{"formula": "H interstitial in amorphous In-Hf-O (In:Hf = 5:1)", "case": "site-averaged", "xc": "HSE06 (relaxed in HSE06)", "remark": "a learned potential made the glass; not checked against measurements; in r2SCAN it would probably ionise first at some sites", "lowest saddle-point energy relative to the initial site for one H hop between metals, q = -1 [eV]": 0.87}
{"formula": "N2_i molecule in a-In-Ga-Zn-O at an In:Ga:Zn atomic ratio of 3:2:1", "case": "mean of void-adjacent sites", "xc": "HSE06 (relaxed in HSE06)", "remark": "a learned potential made the glass; not checked against measurements; a lower hop is often missed; one hop doesn't show how mobile it is", "E_mig of the lowest-barrier single jump of N2 at q = 0 [eV]": 1.60}